DFT results

Formula	System	Theory	Lowest zone-center optical phonon frequency (negative if imaginary) [cm^-1]
tetrataenite (FeNi)	+0.75% [001] uniaxial strain	PBE	198.1